Calculated properties

* tetragonal NbTaTi$_{2}$Sr$_{4}$O$_{12}$ [I4/mmm, No. 139]: DFT-PBEsol (remark: doubtful: the cell and its end members may not have kept one structure) enthalpy of mixing ΔH$_{mix}$ from the P4/mmm end members Sr$_{2}$TiNbO$_{6}$ and Sr$_{2}$TiTaO$_{6}$ -0.777 meV/atom